Computed values

Ca2RuO3I in Cmcm, double counting: following, kelvin: 600
functional: PBEsol+DMFT at 600 K, paramagnetic
paramagnetic DFT+DMFT gap: 0.0 eV
largest long-time local moment (z component, paramagnetic DMFT): 0.9 Bohr magnetons
max. local √⟨m_z²⟩ (DMFT): 1.40 Bohr magnetons

BaCoO3 in C2/c, double counting: following, kelvin: 600
functional: PBEsol+DMFT at 600 K, paramagnetic
paramagnetic DFT+DMFT gap: 0.0 eV
m*/m_DFT from DMFT: 4.4
Sommerfeld coefficient γ per formula unit from DMFT: 75.4 mJ/(mol K²)
largest long-time local moment (z component, paramagnetic DMFT): 0.9 Bohr magnetons
max. local √⟨m_z²⟩ (DMFT): 1.56 Bohr magnetons

Ca2NiTcO6 in P21/c, double counting: following, kelvin: 600
functional: PBEsol+DMFT at 600 K, paramagnetic
paramagnetic DFT+DMFT gap: 0.0 eV
largest long-time local moment (z component, paramagnetic DMFT): 1.8 Bohr magnetons
max. local √⟨m_z²⟩ (DMFT): 1.86 Bohr magnetons

MnAs2O6 in P-31m, double counting: following, kelvin: 600
functional: PBEsol+DMFT at 600 K, paramagnetic
paramagnetic DFT+DMFT gap: 3.2 eV
largest long-time local moment (z component, paramagnetic DMFT): 4.9 Bohr magnetons
max. local √⟨m_z²⟩ (DMFT): 4.88 Bohr magnetons

FeTaV2O8 in P2/m, double counting: following, kelvin: 600
functional: PBEsol+DMFT at 600 K, paramagnetic
paramagnetic DFT+DMFT gap: 0.4 eV
largest long-time local moment (z component, paramagnetic DMFT): 4.6 Bohr magnetons
max. local √⟨m_z²⟩ (DMFT): 4.66 Bohr magnetons

Sr2FeRuO6 in P-1, double counting: following, kelvin: 600
functional: PBEsol+DMFT at 600 K, paramagnetic
paramagnetic DFT+DMFT gap: 0.8 eV
largest long-time local moment (z component, paramagnetic DMFT): 4.6 Bohr magnetons
max. local √⟨m_z²⟩ (DMFT): 4.64 Bohr magnetons

K2MnCl5 in Pnma, double counting: following, kelvin: 600
functional: PBEsol+DMFT at 600 K, paramagnetic
paramagnetic DFT+DMFT gap: 0.8 eV
largest long-time local moment (z component, paramagnetic DMFT): 4.1 Bohr magnetons
max. local √⟨m_z²⟩ (DMFT): 4.17 Bohr magnetons

CrCl2 in Pnnm, double counting: following, kelvin: 600
functional: PBEsol+DMFT at 600 K, paramagnetic
paramagnetic DFT+DMFT gap: 1.8 eV
largest long-time local moment (z component, paramagnetic DMFT): 3.9 Bohr magnetons